DFT results

compound  case  method  remark  initial-state O 1s binding-energy shift (relative to its element's mean in the defect-free film) [eV]  initial-state O 1s binding-energy shift (relative to the same atom without the defect) [eV]
InGaZnO₄ quenched into the amorphous state at 270 K ps⁻¹  O atom (bonded to 2 In and 1 Ga; 2.47 Å from the defect) at an O vacancy (charge +2; the missing O was bonded to 3 In and 1 Ga; nearest metals In at 2.0 Å, In at 2.2 Å, Ga at 2.8 Å, In at 2.8 Å and In at 3.5 Å)  r²SCAN  not checked against measurements; a learned potential made the glass; the structure isn't a minimum in HSE06; includes a lasting rearrangement of the glass; without the cell's charged background, about 0.2 eV higher per unit of positive charge; with the core hole its sign may differ  0.27  0.04
amorphous indium gallium zinc oxide with an atomic ratio of In:Ga:Zn = 2:3:1  O atom (bonded to 1 In and 2 Ga; 2.60 Å from the defect) at an O vacancy (charge 0; the missing O was bonded to 1 In and 2 Ga; nearest metals Ga at 1.4 Å, Ga at 1.7 Å, In at 2.3 Å, Ga at 3.5 Å and Zn at 3.6 Å)  r²SCAN  not checked against measurements; a learned potential made the glass; with the core hole its sign may differ  -0.42  0.30
amorphous indium gallium zinc oxide with an atomic ratio of In:Ga:Zn = 1:1:2  O atom (bonded to 1 In, 1 Ga and 1 Zn; 2.69 Å from the defect) at interstitial H (charge +1; as a hydroxyl; nearest metals Ga at 2.4 Å, Zn at 2.5 Å, Zn at 2.6 Å, Zn at 2.8 Å and Ga at 2.9 Å)  r²SCAN  not checked against measurements; a learned potential made the glass; without the cell's charged background, about 0.2 eV higher per unit of positive charge; with the core hole its sign may differ  -0.16  0.10
amorphous In-Ga-Zn oxide (In:Ga:Zn = 1:2:1)  O atom (bonded to 3 Ga; 3.82 Å from the defect) at interstitial H (charge -1; as H on metal; nearest metals Zn at 1.7 Å, Ga at 1.9 Å, Zn at 2.6 Å, Ga at 2.9 Å and In at 3.0 Å)  r²SCAN  not checked against measurements; a learned potential made the glass; usually not the lowest form at this charge; includes a lasting rearrangement of the glass; without the cell's charged background, about 0.2 eV higher per unit of positive charge; with the core hole its sign may differ  0.65  0.11
amorphous oxide of Ga and Zn in the atomic ratio 2:1  O atom (bonded to 3 Ga; 2.78 Å from the defect) at interstitial H (charge -1; as H on metal; nearest metals Ga at 1.6 Å, Ga at 1.9 Å, Ga at 2.6 Å, Zn at 2.7 Å and Zn at 3.2 Å)  r²SCAN  not checked against measurements; a learned potential made the glass; usually not the lowest form at this charge; without the cell's charged background, about 0.2 eV higher per unit of positive charge; with the core hole its sign may differ  0.04  -0.23
amorphous oxide of In and Ga in the atomic ratio 1:5  O atom (bonded to 2 In and 2 Ga; 2.96 Å from the defect) at an O vacancy (charge 0; the missing O was bonded to 2 In and 2 Ga; nearest metals In at 2.0 Å, In at 2.0 Å, Ga at 2.1 Å, Ga at 2.5 Å and Ga at 3.1 Å)  r²SCAN  not checked against measurements; a learned potential made the glass; with the core hole its sign may differ  0.03  0.00
amorphous indium gallium zinc oxide with an atomic ratio of In:Ga:Zn = 5:1:3  O atom (bonded to 2 In and 2 Zn; 3.58 Å from the defect) at interstitial H (charge -1; as H on metal; nearest metals Zn at 1.7 Å, In at 1.7 Å, Zn at 2.5 Å, In at 3.1 Å and In at 3.3 Å)  r²SCAN  not checked against measurements; a learned potential made the glass; usually not the lowest form at this charge; without the cell's charged background, about 0.2 eV higher per unit of positive charge; with the core hole its sign may differ  -0.10  -0.11
amorphous In-Ga oxide (In:Ga = 3:1)  O atom (bonded to 3 In and 1 Ga; 2.82 Å from the defect) at an O vacancy holding one H (charge +1; as H on metal; the missing O was bonded to 3 In and 1 Ga; nearest metals In at 2.0 Å, In at 2.2 Å, In at 2.3 Å, Ga at 2.9 Å and In at 3.7 Å)  r²SCAN  not checked against measurements; a learned potential made the glass; without the cell's charged background, about 0.2 eV higher per unit of positive charge; with the core hole its sign may differ  0.81  -0.03
amorphous oxide of Ga and Zn in the atomic ratio 1:2  O atom (bonded to 3 Ga; 3.37 Å from the defect) at an O vacancy holding two H (charge +2; as one H on metal and a hydroxyl; the missing O was bonded to 1 Ga and 3 Zn; nearest metals Ga at 1.9 Å, Zn at 1.9 Å, Zn at 2.1 Å, Zn at 2.8 Å and Zn at 3.3 Å)  r²SCAN  not checked against measurements; a learned potential made the glass; without the cell's charged background, about 0.2 eV higher per unit of positive charge; with the core hole its sign may differ  -0.05  -0.14
amorphous Ga2O3  O atom (bonded to 3 Ga; 2.82 Å from the defect) at an O vacancy (charge 0; the missing O was bonded to 4 Ga; nearest metals Ga at 1.4 Å, Ga at 2.0 Å, Ga at 2.1 Å, Ga at 2.2 Å and Ga at 3.4 Å)  r²SCAN  not checked against measurements; a learned potential made the glass; with the core hole its sign may differ  0.24  0.20
amorphous indium gallium zinc oxide with an atomic ratio of In:Ga:Zn = 1:3:2  O atom (bonded to 2 Ga and 2 Zn; 3.79 Å from the defect) at an O vacancy holding one H (charge -1; as H on metal; the missing O was bonded to 3 Ga; nearest metals Ga at 1.4 Å, In at 2.1 Å, Zn at 2.4 Å, Ga at 3.3 Å and Ga at 3.4 Å)  r²SCAN  not checked against measurements; a learned potential made the glass; metals trap two of the electrons, and in HSE06 such forms are almost never as stable as charge +1; without the cell's charged background, about 0.2 eV higher per unit of positive charge; with the core hole its sign may differ  0.49  -0.26
amorphous indium gallium zinc oxide with an atomic ratio of In:Ga:Zn = 2:1:3  O atom (bonded to 1 In, 1 Ga and 1 Zn; 2.91 Å from the defect) at interstitial H (charge -1; as H on metal; nearest metals Zn at 1.7 Å, In at 2.0 Å, Zn at 3.0 Å, In at 3.0 Å and Zn at 3.5 Å)  r²SCAN  not checked against measurements; a learned potential made the glass; usually not the lowest form at this charge; without the cell's charged background, about 0.2 eV higher per unit of positive charge; with the core hole its sign may differ  0.01  -0.18
amorphous oxide of In and Zn in the atomic ratio 1:3  O atom (bonded to 2 In and 2 Zn; 3.72 Å from the defect) at interstitial H (charge -1; as a hydroxyl; nearest metals Zn at 2.3 Å, Zn at 2.3 Å, Zn at 2.4 Å, Zn at 2.5 Å and Zn at 2.7 Å)  r²SCAN  not checked against measurements; a learned potential made the glass; it may ionize in a larger cell; metals trap two of the electrons, and in HSE06 such forms are almost never as stable as charge +1; includes a lasting rearrangement of the glass; without the cell's charged background, about 0.2 eV higher per unit of positive charge; with the core hole its sign may differ  0.45  -0.03
amorphous indium gallium zinc oxide with an atomic ratio of In:Ga:Zn = 2:1:1  O atom (bonded to 1 In, 2 Ga and 1 Zn; 3.93 Å from the defect) at interstitial H (charge -1; as a hydroxyl; nearest metals Ga at 2.4 Å, In at 2.7 Å, In at 2.9 Å, Zn at 2.9 Å and In at 3.1 Å)  r²SCAN  not checked against measurements; a learned potential made the glass; the structure isn't a minimum in HSE06; it may ionize in a larger cell; metals trap two of the electrons, and in HSE06 such forms are almost never as stable as charge +1; includes a lasting rearrangement of the glass; without the cell's charged background, about 0.2 eV higher per unit of positive charge; with the core hole its sign may differ  0.03  -0.15
amorphous Ga-Zn oxide (Ga:Zn = 1:1)  O atom (bonded to 1 Ga and 2 Zn; 3.07 Å from the defect) at an O vacancy holding one H (charge +1; as H on metal; the missing O was bonded to 2 Ga and 2 Zn; nearest metals Ga at 1.8 Å, Zn at 2.0 Å, Ga at 2.5 Å, Zn at 2.7 Å and Zn at 2.9 Å)  r²SCAN  not checked against measurements; a learned potential made the glass; without the cell's charged background, about 0.2 eV higher per unit of positive charge; with the core hole its sign may differ  -0.34  0.07
amorphous indium gallium zinc oxide with an atomic ratio of In:Ga:Zn = 4:2:3  O atom (bonded to 3 In and 1 Zn; 3.63 Å from the defect) at interstitial H (charge -1; as H on metal; nearest metals In at 1.9 Å, Ga at 2.0 Å, Ga at 2.1 Å, Ga at 2.8 Å and Zn at 3.4 Å)  r²SCAN  not checked against measurements; a learned potential made the glass; usually not the lowest form at this charge; without the cell's charged background, about 0.2 eV higher per unit of positive charge; with the core hole its sign may differ  0.44  0.03
amorphous indium gallium zinc oxide with an atomic ratio of In:Ga:Zn = 2:1:2  O atom (bonded to 2 In and 1 Zn; to 3 In and 1 Zn without the defect; 3.57 Å from the defect) at interstitial H (charge -1; as a hydroxyl; nearest metals In at 2.6 Å, Zn at 2.7 Å, In at 2.7 Å, In at 2.7 Å and In at 2.8 Å)  r²SCAN  not checked against measurements; a learned potential made the glass; it may ionize in a larger cell; metals trap two of the electrons, and in HSE06 such forms are almost never as stable as charge +1; includes a lasting rearrangement of the glass; without the cell's charged background, about 0.2 eV higher per unit of positive charge; with the core hole its sign may differ  -0.15  -0.01
amorphous oxide of In and Zn in the atomic ratio 1:2  O atom (bonded to 2 In and 2 Zn; 3.98 Å from the defect) at interstitial H (charge -1; as H on metal; nearest metals In at 1.9 Å, In at 1.9 Å, In at 3.1 Å, Zn at 3.1 Å and Zn at 3.2 Å)  r²SCAN  not checked against measurements; a learned potential made the glass; usually not the lowest form at this charge; without the cell's charged background, about 0.2 eV higher per unit of positive charge; with the core hole its sign may differ  0.34  -0.01
amorphous indium gallium zinc oxide with an atomic ratio of In:Ga:Zn = 3:1:1  O atom (bonded to 2 In and 2 Zn; 3.90 Å from the defect) at an O vacancy (charge 0; the missing O was bonded to 2 In and 1 Zn; nearest metals In at 2.0 Å, Zn at 2.1 Å, In at 2.6 Å, In at 2.7 Å and Ga at 3.4 Å)  r²SCAN  not checked against measurements; a learned potential made the glass; it may ionize in a larger cell; with the core hole its sign may differ  -0.24  0.01
amorphous indium gallium zinc oxide with an atomic ratio of In:Ga:Zn = 5:1:6  O atom (of a hydroxyl; neighbours Zn at 1.96 Å (which has 4 O), Zn at 2.03 Å (5 O), In at 2.25 Å (5 O); H at 1.040 Å; 1.04 Å from the defect) at an O vacancy holding two H (charge +2; as one H on metal and a hydroxyl; the missing O was bonded to 1 In and 3 Zn; nearest metals Zn at 1.8 Å, In at 2.0 Å, Zn at 2.4 Å, Zn at 2.4 Å and In at 3.6 Å)  r²SCAN  not checked against measurements; a learned potential made the glass; includes a lasting rearrangement of the glass; without the cell's charged background, about 0.2 eV higher per unit of positive charge; with the core hole its sign may differ  0.35  0.61